ωB97X-D3(BJ) gives gaseous SiH2(OtBu) (name: (tert-butoxo)dihydridosilicon) a Hirshfeld charge on Si of 0.26 e, a Hirshfeld charge per terminal H on the central Si atom of -0.07 e, a q_Hirshfeld(OtBu) of -0.10 e, a Hirshfeld Nα − Nβ for the Si atom of 0.75, a Hirshfeld ρs per terminal H at the central Si of 0.06 and a sum of Hirshfeld atomic spin populations over the tert-butoxido ligand of 0.12.
ωB97X-D3(BJ) gives gaseous SiH2(tBu) (name: (tert-butyl)dihydridosilicon) a Hirshfeld charge on Si of 0.21 e, a Hirshfeld charge per terminal H on the central Si atom of -0.08 e, a Hirshfeld charge on the tert-butyl group of -0.04 e, a Hirshfeld Nα − Nβ for the Si atom of 0.80, a Hirshfeld ρs per terminal H at the central Si of 0.05 and a Hirshfeld spin population on the tert-butyl ligand of 0.11.
ωB97X-D3(BJ) gives gaseous SiH2(vinyl)⁺ (singlet, cation of: dihydrido(vinyl)silicon) a Hirshfeld charge on Si of 0.75 e, a Hirshfeld charge per terminal H on the central Si atom of 0.01 e and a Hirshfeld partial charge on the CH=CH2 group of 0.23 e.
ωB97X-D3(BJ) gives gaseous SiMe3(NEtMe) (name: (ethylmethylamino)trimethylsilane) a Hirshfeld charge on Si of 0.41 e, a Hirshfeld charge per methyl ligand of -0.11 e and a net Hirshfeld charge on the ethylmethylamide ligand of -0.11 e.
ωB97X-D3(BJ) predicts that gaseous SiF(NHMe)⁺ (doublet, cation of: fluoro(methylamido)silicon) has a Hirshfeld charge on Si of 0.85 e, a Hirshfeld charge on F of -0.10 e, a Hirshfeld charge on the methylamido ligand of 0.24 e, a Hirshfeld Nα − Nβ for the Si atom of 0.80, a Hirshfeld Nα − Nβ for the F atom of 0.08 and a Hirshfeld spin population on the methylamido ligand of 0.11.
ωB97X-D3(BJ) predicts that gaseous SiBr(OMe)3⁻ (doublet, anion of: bromotrimethoxysilane) (remark: the ion is at best metastable) has a Hirshfeld charge on Si of 0.33 e, a Hirshfeld charge on Br of -0.51 e, a least positive Hirshfeld partial charge on a methoxide ligand of -0.29 e, a highest Hirshfeld charge on a methoxy ligand of -0.27 e, a Hirshfeld Nα − Nβ for the Si atom of 0.55 and a Hirshfeld Nα − Nβ for the Br atom of 0.21.
ωB97X-D3(BJ) predicts that gaseous SiMe2(nPr)⁻ (singlet, anion of: dimethyl(propyl)silicon) has a Hirshfeld charge on Si of -0.16 e, a Hirshfeld charge per methyl ligand of -0.27 e and a Hirshfeld charge on the propyl ligand of -0.30 e.
ωB97X-D3(BJ) gives gaseous Si(OEt)2⁺ (doublet, cation of: diethoxosilicon) a Hirshfeld charge on Si of 0.73 e, a Hirshfeld charge on each ethoxo ligand of 0.13 e, a Hirshfeld Nα − Nβ for the Si atom of 0.69 and a Hirshfeld spin population on each ethoxo ligand of 0.16.